Simulation summary

crystal & symmetry & functional & DMC correction to the cohesive energy [eV per atom] \\
\hline
alpha-Ba2P2O7 & - & diffusion Monte Carlo on cohesion (with LDA's fixed nodes, against r²SCAN) & -0.10 \\
MgB2O4 & C2/c & diffusion Monte Carlo on cohesion (with LDA's fixed nodes, against r²SCAN+rVV10) & -0.13 \\
Mg2K3Cl7 & I4/mmm & diffusion Monte Carlo on cohesion (with LDA's fixed nodes, against r²SCAN) & 0.07 \\
β-TeO3 & - & diffusion Monte Carlo on cohesion (with LDA's fixed nodes, against r²SCAN+rVV10) & -0.53 \\